Simulation summary

With RPBE, we obtain for Pd a m_spin(Pd) of 0.31 μ_B.